DFT results

α-AlF3, vanadium atom occupying an Al lattice site by DD-RSH-CAM → nearest-neighbor V-F distance (charge state -1) 1.99 angstrom, off-centre displacement of the V atom at charge -1 0.00 angstrom